DFT results

## Pb2CdSeTe2 in P3m1, neutral O interstitial, 24-atom cell, from the pure elements
SOGGA results
formation energy: -0.9 eV

## MnTe2 in #164, manganese-site vanadium, 1 in 9
rVV10 results
DOS within ~0.4 eV of E_F: 0.624 states/eV per atom
spin polarization near E_F: 17.46 %
total magnetization of the cell: 26.05 μB
maximum spin magnetic moment on a single atom: 3.309 μB